Task: estimate the sX-LDA result for Pt4BiSb3As4 (R3).
Answer: calculated band-gap energy 0.00 eV

Task: estimate the sX-LDA result for a (11-20) slab of RbAlSbH (R3m) (17.5 Å slab).
Answer: calculated band-gap energy 1.55 eV

Task: estimate the MGGAC result for the (100) surface of CsCo2P2 (I4/mmm) (3.6 Å film).
Answer: calculated band-gap energy 0.00 eV

Task: estimate the optPBE-vdW result for CuAgGa₄As₂Te₄ (C222).
Answer: calculated band-gap energy 0.00 eV

Q: What does r2SCAN give for PbGe₃Se₃Te (Cm)?
A: The calculated band-gap energy is 0.59 eV.

Task: estimate the WC result for a (100) slab of Co₂PtNi₄ (Imm2) (6.3 Å slab).
Answer: calculated band-gap energy 0.00 eV

Q: What does HSEsol give for a (111) surface slab of SrTl₃ (around 8 angstroms thick, outermost strontium swapped out for calcium)?
A: The calculated band-gap energy is 0.00 eV.

Task: estimate the r2SCAN result for a (100) slab of SrAu₅Ga (I-4m2) (3.6 Å slab).
Answer: calculated band-gap energy 0.00 eV

Task: estimate the HSE06 result for the (110) surface of CrNi5Zn4 (P4/mmm) (3.6 Å film).
Answer: calculated band-gap energy 0.00 eV

Task: estimate the HSE06 result for a (001) slab of Bi₂SO₆ (C2/c) (3.9 Å slab).
Answer: calculated band-gap energy 5.06 eV

Task: estimate the r2SCAN result for the (100) surface of AlBAs2 (P-4m2) (12.8 Å film).
Answer: calculated band-gap energy 0.21 eV

Q: What does PBEsol give for a (010) slab of PbSnSTe (P2₁/m) (10.8 Å slab)?
A: The calculated band-gap energy is 0.35 eV.

Task: estimate the BEEF-vdW result for Y₂Cu₂GeSn (P3m1).
Answer: calculated band-gap energy 0.00 eV

Q: What does HSE06 give for a (110) slab of Hf₂NbAg (P4/mmm) (4.8 Å slab)?
A: The calculated band-gap energy is 0.00 eV.

Q: What does HSE06 give for a (110) slab of chalcopyrite BeGeAs₂ (3.8 Å slab)?
A: The calculated band-gap energy is 1.58 eV.

Task: estimate the HISS result for BaAgF5 (P-1).
Answer: calculated band-gap energy 4.00 eV